DFT results

When holes in Bi<sub>4</sub>Sc<sub>2</sub>Sr<sub>3</sub> (space group C2/m, monoclinic) is calculated with r²SCAN + SOC (remark: The undoped crystal's own electrons and holes change the coefficient by 10 μV/K or more up to 10¹⁸ per cm³ at 300 K, up to 10²⁰ at 600 K and up to 10²⁰ at 900 K, and the second set's often at heavier doping and lower temperature too. Those values hang on the gap, and on giving electrons and holes the same relaxation time. r2SCAN usually makes a gap too narrow. HSE06 gives these bands a gap of 0.49 eV), the Seebeck coefficient α for a doping density of 1e+18/cm³ at 900 K is 112 μV/K, the Seebeck coefficient α for a doping density of 1e+19/cm³ at 900 K is 117 μV/K, the Seebeck coefficient α for a doping density of 1e+20/cm³ at 900 K is 149 μV/K and the Seebeck coefficient α for a doping density of 1e+21/cm³ at 900 K is 96 μV/K.